Q: What does optB88-vdW//rev-vdW-DF2 give for the dissociation of adsorbed MoOCl<sub>4</sub> into adsorbed MoCl<sub>4</sub> and O on Mo-covered, Si-terminated tetragonal MoSi<sub>2</sub>(112) (19.4 Mo nm⁻²) (simulation cell of 1.24 nm² in the surface plane) (remark: the same calculation in rev-vdW-DF2 missed its lab check on clean surfaces' barriers; the barrier may be far too high, as the path may not begin at the reactant's lowest pose; the surface itself rearranges; the layer rearranges into a lower form than its reference; only an estimate, as no saddle converged)?
A: The transition-state energy referenced to the vapour-phase reactant is -7.34 eV.

Task: estimate the hybrid DFT (HSE06) result for a silicon vacancy complexed with a hydrogen interstitial in α-quartz silica (charge -2, spin 1/2, about C1 symmetry, nucleus: O with 1 Si at 1.64 Å, with the most spin).
Answer: spin-up minus spin-down p occupation in the atom's PAW sphere 0.720 electrons

Q: What does DFT (r2SCAN) give for an O atom (bonded to 2 In and 2 Zn at 2.01 to 2.14 Å) in amorphous-phase InGaZnO<sub>4</sub> (quenched structure 5, no defects) (remark: such values missed their lab check; a learned potential made the glass)?
A: The oxygen-17 quadrupolar coupling C_Q is -3.28 MHz and the η<sub>Q</sub> is 0.78.

Task: estimate the hybrid DFT (HSE06) result for diffusion of silicon-site boron via silicon vacancies in 4H-silicon carbide (No. 186) (path: the lowest for long-range travel within one plane, charge -2) (remark: the pair may not be bound; not checked against measurements).
Answer: barrier height for migration 3.45 eV

Task: estimate the r2SCAN+rVV10 result for the etch step *Hf + *NH2 + HF(g) + H2O(g) → *Hf-F + H2O(g) + NH3(g) (HF turning NH2 into NH3, with H2O as the proton's relay) on aminated monoclinic HfO<sub>2</sub>(001) with 3.8 nm⁻² of bridging NH<sub>2</sub> and 3.8 nm⁻² of bridging OH (lateral cell area of 1.06 nm²) (remark: the surface is metastable, as it has a lower form).
Answer: Hf-F separation at the saddle point (bond formed in the reaction) 2.25 Å, O-H separation at the saddle point (bond formed in the reaction) 1.21 Å, N-H separation at the saddle point (bond formed in the reaction) 1.55 Å, r(F-H) at the TS, bond broken 1.13 Å, r(O-H) at the TS, bond broken 1.07 Å and N–Hf distance at the saddle point, shorter of two bonds broken by the reaction 2.29 Å

Q: What does hybrid DFT (HSE06) give for N on O's site next to interstitial H in alpha-Al2O3 (R-3c) (charge -1, spin 1/2, about C1 symmetry, nucleus: O with 4 Al at 1.83 to 2.00 Å and 1 H at 2.02 Å, 2.02 Å from the atom with the most spin) (remark: this charge is never the stable one)?
A: The spin-up minus spin-down p occupation in the atom's PAW sphere is 0.045 electrons.

Task: estimate the DFT (r2SCAN) result for an O atom (bonded to 1 In and 3 Zn; 2.86 Å from the defect) at an O vacancy (charge 0; the missing O was bonded to 1 In and 3 Zn; nearest metals In at 1.3 Å, Zn at 1.7 Å, Zn at 2.4 Å, Zn at 2.6 Å and Zn at 3.5 Å) in amorphous In-Zn mixed oxide with a molar In-to-Zn ratio of 1:2 (remark: such values missed their lab check; a learned potential made the glass).
Answer: oxygen-17 quadrupolar coupling C_Q 2.34 MHz and η<sub>Q</sub> 0.84

Q: What does ωB97M-V/C-PCM//B3LYP-D4 give for HF-induced splitting of Si(GeH<sub>3</sub>)F<sub>2</sub>-GeH<sub>3</sub> (SiGe model cluster) at its Si–Ge bond under aqueous conditions (associative pathway, 3 additional explicit waters, etchant concentration 1 mol/L) (remark: this method missed its lab check; the change with temperature is unreliable; ωB97M-V's barriers for Ge and SiGe are far above those from measured etch rates)?
A: The base-10 logarithm of the per-bond Eyring rate in s⁻¹ at 80 °C and an etchant concentration of 1 mol L⁻¹ is 0.2.

Q: What does DFT (PBEsol) give for wurtzite GaN with Gd on 16.7% of the cation sites ((0001) film at +1% biaxial strain, one quasi-random Ga40Gd8N48 cell) (remark: not checked against measurements)?
A: The static dielectric constant perpendicular to c at fixed strain is 11.68 and the c-axis static dielectric constant, strain-clamped is 13.78.

Task: estimate the DFT (PBEsol) result for an atom of manganese in place of silicon at the coincidence boundary between the Si-terminated (111) face of CoSi<sub>2</sub> and (0001)-oriented β-Si<sub>3</sub>N<sub>4</sub> (area per solute 0.49 nm², supercell with 4:1 surface cells, rotation angle 0°, in-plane strains in Si<sub>3</sub>N<sub>4</sub> of -1.2% and -1.2%) (remark: the same calculation in r2SCAN missed its lab check; an idealized interface, with no sites tried inside the Si3N4; the fracture surfaces are metastable).
Answer: Rice-Wang change in work of separation per solute atom, solute on the CoSi<sub>2</sub> fracture surface (negative if embrittling) -0.46 eV

Task: estimate the rev-vdW-DF2//r2SCAN+rVV10 result for the reaction HBr(g) → Br(surface) + 1/2 H2(g) on initially bare Si0.5Ge0.5(100), with buckled dimers (p(2×2)), after adsorbing 3.3 Br per nm² (lateral cell area of 1.23 nm²) (remark: r2SCAN+rVV10 missed its lab check on metals; one random arrangement of the alloy).
Answer: avg. reaction energy, zero to current coverage -1.60 eV

Task: estimate the rev-vdW-DF2 result for the BBr<sub>3</sub>/Mo(110) adsorption system (remark: this method missed its lab check; some starts fell apart, so it may be short-lived).
Answer: adsorption energy, with more negative values meaning stronger binding -0.85 eV and E<sub>form</sub> (ref. HBr(g), BH<sub>3</sub>(g), H<sub>2</sub>(g)) -2.94 eV

Task: estimate the r2SCAN on HSE06 geometries result for a substitutional tin atom complexed with a fluorine interstitial in diamond cubic silicon (No. 227) (charge 0, spin 1/2, about Cs symmetry, nucleus: Si with 4 Si at 2.33 to 2.37 Å, 3.22 Å from the atom with the most spin, mean of 2 alike) (remark: this charge is never the stable one; probably depends on the cell's size; the isotropic part lacks core polarization).
Answer: A<sub>iso</sub>(²⁹Si) -27.3 MHz and ²⁹Si anisotropic hyperfine parameter b (with A∥ = a + 2b) 0.62 MHz

Task: estimate the TASK result for Ag (Fm-3m) (remark: not checked against measurements).
Answer: ρλ at constant λ 8.49 ×10⁻¹⁶ Ω m²

Q: What does DFT (r2SCAN) give for interstitial Ir in Al3Ir (P63/mmc) (remark: not checked against measurements; a lower path may exist; may depend on the cell's size; may not be converged with the cell's size; the crystal distorts easily, so it may depend on the cell; an unusually large prefactor, for which the harmonic approximation is untested)?
A: The Vineyard attempt frequency along c is 4900 THz.

Q: What does HSE06 on r2SCAN geometries give for an In atom (neighbours O at 2.04, 2.05, 2.06 and 2.07 Å; nearest metal Zn at 3.10 Å; 4.34 Å from the defect) at an O vacancy holding one H (charge 0; as H on metal; the missing O was bonded to 1 In and 3 Zn; nearest metals Zn at 1.9 Å, Zn at 2.0 Å, In at 2.2 Å, Zn at 2.2 Å and Zn at 3.1 Å) in amorphous In-Ga-Zn oxide (In:Ga:Zn = 5:1:6) (remark: not checked against measurements; a learned potential made the glass; it may ionize in a larger cell; this method's Ga and In couplings were 30 to 70% too small in two measured radicals; the isotropic part lacks core polarization; this form is never the stable one in HSE06)?
A: The isotropic hyperfine constant A<sub>iso</sub> of ¹¹⁵In is 258 MHz, the smallest-magnitude eigenvalue of the In-115 hyperfine matrix is 254 MHz, the A<sub>mid</sub>(¹¹⁵In) (hyperfine principal value of intermediate magnitude) is 254 MHz and the ¹¹⁵In A-tensor principal value (largest by absolute value) is 265 MHz.

Task: estimate the BEEF-vdW on rescaled rev-vdW-DF2 geometries result for the C54-TiSi<sub>2</sub>(111) slab with one Mg atom substituted at the Ti site 1.8 Å below its Si-terminated surface (unit cell with a < b < c) (remark: the same calculation in rev-vdW-DF2 missed its lab check on pure metals; the clean surface is partly reconstructed).
Answer: substitution energy E<sub>sub</sub> (Mg on the Ti site, elemental solid reference states) 1.96 eV and impurity segregation energy, E(this site) − E(same site type 4.7 Å deep) -0.89 eV

Task: estimate the DD-RSH-CAM result for a substitutional gadolinium atom in germanium-I (remark: an unsure finite-size correction; not converged with the cell's size; spin-orbit coupling matters here, and is left out; may be too deep; a charge may not be stable; this method missed its lab check; 4f levels left out).
Answer: (0/1-) charge transition level above the VBM 0.11 eV and (0/1-) charge transition level below the CBM 0.60 eV

Q: What does binary-encounter-Bethe (BEB) theory on Hartree-Fock orbitals with an ωB97M-V threshold give for gaseous HfCl3(NiPr2) (name: trichloro(diisopropylamido)hafnium) (remark: not checked against measurements; Hartree-Fock's electronic state may differ from DFT's)?
A: The ionization rate constant K<sub>iz</sub> for Maxwellian electrons at T<sub>e</sub> = 2 eV is 4.7e-16 m³/s, the ionization rate constant K<sub>iz</sub> for Maxwellian electrons at T<sub>e</sub> = 3 eV is 4.4e-15 m³/s, the ionization rate constant K<sub>iz</sub> for Maxwellian electrons at T<sub>e</sub> = 5 eV is 3.3e-14 m³/s and the ionization rate constant K<sub>iz</sub> for Maxwellian electrons at T<sub>e</sub> = 10 eV is 1.9e-13 m³/s.

Q: What does LAK on r2SCAN geometries give for InGaZnO<sub>4</sub> (R3m) doped with zirconium to 7.7×10²⁰ atoms/cm³ (6.25% of the indium sites) (Ga and Zn ordered into separate layers, periodic impurities in the neutral charge state, lattice vectors from r2SCAN before doping, SOC off) (remark: not checked against measurements)?
A: The Fermi energy measured from the bottom of the conduction band for rigid filling of the undoped host bands with as many electrons is 0.971 eV and the N(E<sub>F</sub>) of the undoped host with rigid bands filled to the same electron concentration is 1.5e+21 per eV per cm³.

Task: estimate the HSE06 + transition-state theory with a kT/h prefactor result for a Si dangling bond (backed by three O) near the interface of SiO2 on the polar faces of 4H-SiC (4.6 Å into the amorphous SiO2 from interface 1, the Si face, (0001), of 4H-SiC against SiO2, total charge 0, reaction: Si-H → bare Si + H on a nearby anion) (remark: one path at one site in one model; this method missed its lab check).
Answer: log₁₀ of the forward reaction rate (s⁻¹) including zero-point energy at 125 °C -32.8, log₁₀ of the forward reaction rate (s⁻¹) including zero-point energy at 400 °C -13.9, log10 of the reverse-reaction rate per second with zero-point vibrational energy correction, 125 °C -3.2 and log10 of the reverse-reaction rate per second with zero-point vibrational energy correction, 400 °C 3.6

Task: estimate the harmonic transition-state theory on RPBE//rev-vdW-DF2 result for the reaction Ru(CH2CHCHCH2)(PhEt)* → Ru(CH2CHCHCH2)* + PhEt* on Ru(10-11) (PhEt: ethylbenzene) (remark: the barrier may be too low, as DFT didn't follow the whole path; the barrier may be far too high, as the path may not begin at the reactant's lowest pose).
Answer: log10 of the forward rate constant in s⁻¹ at 200 °C 7.8, log10 of the forward rate constant in s⁻¹ at 300 °C 8.6, log10 of the forward rate constant in s⁻¹ at 400 °C 9.2, log10 of the reverse rate coefficient in s⁻¹ per surface site at 300 °C, for unit coverages of the reacting species 5.5 and log10 of the reactive sticking probability at 300 °C 0.0

Q: What does HSE06 ΔSCF on r2SCAN+rVV10 geometries give for a C atom (in C4H12HfN2; bonded to 3 H and N; one of 4 alike) of the adsorbed product of the step N-H* + N-Hf(NMe2)3* → (N)2Hf(NMe2)2* + HNMe2 (earlier: Hf(NMe2)4 binds at N-H and loses NMe2 as HNMe2) on β-Si<sub>3</sub>N<sub>4</sub>(0001) surface with 6.0 NH<sub>2</sub> and 6.0 NH groups per nm² (θ = 0.67 nm⁻²) (remark: its lab check passed, but had no case like this; the product may have lower forms)?
A: The E<sub>B</sub>(C 1s) (adsorbate-free surface E<sub>vac</sub> = 0, calibrated to one experimental line) is 289.77 eV.

Q: What does binary-encounter-Bethe (BEB) theory on Hartree-Fock orbitals with an ωB97M-V threshold give for gaseous Ni(OH)(acac) (name: (acetylacetonato)(hydroxo)nickel) (remark: not checked against measurements; its ionization threshold is unsure; Hartree-Fock's electronic state may differ from DFT's)?
A: The maximum total EI cross section is 17.1 Å² and the electron energy at the ionization cross section maximum is 94 eV.